CaSiTeO6 [No. 188], +4.5% strain applied along the [0001] axis
functional: r²SCAN+D3(BJ)-ATM
strain energy E_s: 11.12 meV/atom
uniaxial stress (+ tensile, − compressive): 6.528 GPa

Hg2SnSiAs4 [I-4], +2% biaxial strain in the (001) plane
functional: DFT-r2SCAN
strain energy E_s: 4.695 meV/atom
average in-plane stress (tensile positive): 1.394 GPa

cubic BaZrO3 [Pm-3m], +2% uniaxial strain along [001], other dimensions held
functional: DFT-PBEsol
strain energy E_s: 5.154 meV/atom
uniaxial stress (+ tensile, − compressive): 5.849 GPa

Y6Ge3Se2S [No. 12], biaxial ε_∥ = +0.75%, (001) plane
functional: SevenNet-l3i5 (machine-learned potential)
strain energy E_s: 0.713 meV/atom
average in-plane stress (tensile positive): 0.601 GPa

CdAg2GeSe3Te [No. 8], biaxial ε_∥ = +0.8%, (010) plane
functional: vdW-DF2
strain energy E_s: 0.703 meV/atom
average in-plane stress (tensile positive): 0.446 GPa

hexagonal diamond silicon [No. 194], biaxial ε_∥ = -2%, (11-20) plane
functional: SCAN
strain energy E_s: 12.00 meV/atom
average in-plane stress (tensile positive): -4.863 GPa

Pt2Sn3S8Se2 [No. 156], uniaxial strain ∥ [11-20]: -1.5%, transverse dimensions constant
functional: rVV10
strain energy E_s: 2.197 meV/atom
uniaxial stress (+ tensile, − compressive): -2.132 GPa

BeO [P42/mnm], +2% biaxial strain in the (110) plane
functional: PET-OMat-S (machine-learned potential)
strain energy E_s: 8.094 meV/atom
average in-plane stress (tensile positive): 8.599 GPa

Rb4HClBr2 [No. 10], -2% strain applied along the [001] axis
functional: CHGNet 0.3.0+D3(BJ) (machine-learned potential)
strain energy E_s: 0.570 meV/atom
uniaxial stress (+ tensile, − compressive): -0.229 GPa

ilmenite-type magnesium metasilicate, uniaxial strain ∥ [0001]: +4.5%, transverse dimensions constant
functional: rigid-ion Morse (force field)
strain energy E_s: 19.17 meV/atom
uniaxial stress (+ tensile, − compressive): 14.15 GPa

Al2GaAs3 [No. 119], uniaxial strain ∥ [001]: +2%, transverse dimensions constant
functional: optPBE-vdW
strain energy E_s: 2.834 meV/atom
uniaxial stress (+ tensile, − compressive): 1.961 GPa

palladium tetrafluoride [No. 43], biaxial ε_∥ = +2.4%, (001) plane
functional: DFT-r2SCAN
strain energy E_s: 4.297 meV/atom
average in-plane stress (tensile positive): 2.321 GPa

FrLiHgS2 [I-4m2], +2.25% shear strain between [110] and [001]
functional: MS-B86bl
strain energy E_s: 0.341 meV/atom
shear component of the stress tensor: 0.207 GPa

Zn2CdTe3 [No. 9], ε_biax = +1.5% in the (001) plane, all other strains zero
functional: DFT-r2SCAN
strain energy E_s: 4.674 meV/atom
average in-plane stress (tensile positive): 1.569 GPa

magnesium selenate [No. 82], biaxial ε_∥ = -1.5%, (001) plane
functional: DFT-PBEsol
strain energy E_s: 0.396 meV/atom
average in-plane stress (tensile positive): -0.223 GPa

SnCoMnTi [No. 216], biaxial ε_∥ = -1.5%, (001) plane
functional: LAK
strain energy E_s: 7.687 meV/atom
average in-plane stress (tensile positive): -5.842 GPa

CdAg2GeSeTe3 [No. 8], uniaxial strain ∥ [100]: +2%, transverse dimensions constant
functional: MACE-MPA-0 (machine-learned potential)
strain energy E_s: 2.061 meV/atom
uniaxial stress (+ tensile, − compressive): 1.025 GPa

Mg4K2Cs2SbAs3 [No. 107], ε_biax = +1.5% in the (001) plane, all other strains zero
functional: PET-OMAD-S (machine-learned potential)
strain energy E_s: 2.519 meV/atom
average in-plane stress (tensile positive): 0.862 GPa

TeO3 [R-3c], -1.5% biaxial strain in the (11-20) plane
functional: MS-B86bl
strain energy E_s: 5.744 meV/atom
average in-plane stress (tensile positive): -4.672 GPa

Hg6MgTe7 [No. 160], -1.6% strain applied along the [0001] axis
functional: DFT-PBEsol
strain energy E_s: 1.335 meV/atom
uniaxial stress (+ tensile, − compressive): -0.783 GPa

cesium hexafluoroiodate(V) [No. 148], ε_biax = +2% in the (10-10) plane, all other strains zero
functional: DFT-PBEsol
strain energy E_s: 0.924 meV/atom
average in-plane stress (tensile positive): 0.359 GPa

alpha-cristobalite SiO2 [P41212], +2% biaxial strain in the (100) plane, other dimensions held
functional: DFT-PBEsol
strain energy E_s: 0.778 meV/atom
average in-plane stress (tensile positive): 0.760 GPa

wurtzite zinc(II) oxide, biaxial ε_∥ = +0.8%, (11-20) plane
functional: Tersoff (force field)
strain energy E_s: 1.130 meV/atom
average in-plane stress (tensile positive): 2.008 GPa

zinc blende silicon carbide, +2.25% [110]/[001] shear strain
functional: Tersoff (force field)
strain energy E_s: 3.400 meV/atom
shear component of the stress tensor: 4.934 GPa

Sr5BaSSe3Te2 [No. 8], -1.6% strain applied along the [100] axis
functional: SevenNet-0 (machine-learned potential)
strain energy E_s: 1.663 meV/atom
uniaxial stress (+ tensile, − compressive): -0.988 GPa

Ge2Si [No. 164], biaxial ε_∥ = +1.5%, (0001) plane
functional: DFT-PBEsol
strain energy E_s: 5.505 meV/atom
average in-plane stress (tensile positive): 2.631 GPa

In3Hg3As2PSe3 [No. 8], ε_biax = +4.5% in the (010) plane, all other strains zero
functional: DFT-HSE06
strain energy E_s: 43.90 meV/atom
average in-plane stress (tensile positive): 4.640 GPa

tetradymite (Bi2Te2S) [R-3m], +1.2% shear strain between [11-20] and [0001]
functional: rVV10
strain energy E_s: 0.297 meV/atom
shear component of the stress tensor: 0.242 GPa

B2 VFe, ε_biax = -3% in the (001) plane, all other strains zero
functional: DFT-PBEsol
remark: doubtful
strain energy E_s: 35.16 meV/atom

InTlSeCl6 [No. 82], -0.8% strain applied along the [001] axis
functional: DFT (LDA)
strain energy E_s: 0.115 meV/atom
uniaxial stress (+ tensile, − compressive): -0.217 GPa

Sr4SiGeO8 [F222], +2.25% shear strain between [100] and [001]
functional: DFT-PBEsol
strain energy E_s: 0.671 meV/atom
shear component of the stress tensor: 0.623 GPa

alpha-mercuric sulfide, uniaxial strain ∥ [0001]: +1.5%, transverse dimensions constant
functional: r²SCAN+D3(BJ)
strain energy E_s: 0.737 meV/atom
uniaxial stress (+ tensile, − compressive): 0.729 GPa